Computed values

Ba2PdGa3 [No. 25] by r2SCAN -> electrons per atom (filled shells, Ba 5p) 5.9, band centre from the Fermi level (filled shells, Ba 5p) -13.69 eV, electrons per atom (filled shells, Pd 4d) 9.5, band centre from the Fermi level (filled shells, Pd 4d) -2.83 eV, electrons per atom (filled shells, Ga 4s) 1.3, band centre from the Fermi level (filled shells, Ga 4s) -6.10 eV
BaNiPuS3 [No. 63] by r2SCAN -> mean Bader charge (Ba) 1.47 e, mean Bader charge (Ni) 0.33 e, mean Bader charge (Pu) 1.78 e, mean Bader charge (S) -1.19 e